DFT results

r2SCAN+rVV10 predicts that rhombohedral CaAg₂HgBr₆ (space group No. 146) has an effective mass of electrons in the (001) plane of 0.37 m_0 and an electron mass parallel to the c-axis of 0.44 m_0.
r2SCAN meta-GGA predicts that Y2Mg3Ag (space group Pmm2) has a formation energy of -0.1 eV per atom.
r2SCAN+rVV10 predicts that rhombohedral InTe (space group No. 160) has an In 5s orbital occupancy per atom of 1.2, a centroid of the occupied In 5s PDOS (E_VBM = 0) of -5.99 eV, an In 5p orbital occupancy per atom of 1.8, a Te 5s orbital occupancy per atom of 1.7, a centroid of the occupied Te 5s PDOS (E_VBM = 0) of -11.33 eV and a Te 5p orbital occupancy per atom of 4.3.
r2SCAN meta-GGA predicts that double perovskite Ca₃TeO₆ has a bulk modulus divided by modulus of rigidity of 1.83, a longitudinal wave velocity of 7.03 km/s, a shear-wave speed cs of 3.95 km/s, a Debye sound velocity vD of 4.40 km/s, a characteristic Debye temperature Θ of 557 K and an amorphous limit of the lattice thermal conductivity of 1.5 W/m·K.